Simulation summary

| compound | symmetry | case | functional | density of states N(E) averaged over approximately E_F ± 0.4 eV [states/eV per atom] |
|---|---|---|---|---|
| HfS3TeZr | Cm, No. 8 | - | r2SCAN+D3(BJ) | 0.165 |
| CSi | Imm2, No. 44 | neutral Si vacancy (site 3 of 3), 30-atom supercell | DFT (LDA) | 0.151 |
| As2Bi4La5Te2Y3 | Cm, No. 8 | - | HSEsol | 0.285 |
| tetragonal Si3Ta5 | - | Pb at the Si position (9-fold site), 16.7% Pb-doped | DFT-HSE06 | 0.317 |
| Cu2InPd | P4/mmm, No. 123 | - | DFT-r2SCAN | 0.354 |
| BIr6Zr2 | Fm-3m, No. 225 | - | LAK | 0.350 |
| LiMgPdSn | F-43m, No. 216 | In at the Mg position, 12.5% In-doped | DFT-r2SCAN | 0.241 |
| Rh6VZr | P4/mmm, No. 123 | Mo at the vanadium position, on 1 of 4 sublattice sites | DFT-HSE06 | 0.453 |
| La5Sb6Y | C2/m, No. 12 | neutral Sb interstitial, 36-atom supercell | DFT-HSE06 | 0.159 |
| GaHf2Pt9 | P4/mmm, No. 123 | neutral Hf vacancy, 24-atom supercell | DFT-HSE06 | 0.532 |
| CGe5Si2 | Pm, No. 6 | neutral Ge antisite on the C site, 32-atom supercell | DFT (LDA) | 0.069 |
| Al3Ca4Si | Pmm2, No. 25 | - | DFT-HSE06 | 0.456 |